{"formula": "zinc-blende gallium monophosphide", "case": "gold substitutional on gallium (AuGa), total magnetic moment 3 μB for q = +1 and 2 μB for q = 0", "xc": "HISS", "remark": "the spin is unsure", "configuration-coordinate difference ΔQ between the q = +1 and q = 0 equilibrium geometries [amu^½ Å]": 2.51, "maximum atomic displacement between charge states +1 and 0 [Å]": 0.12}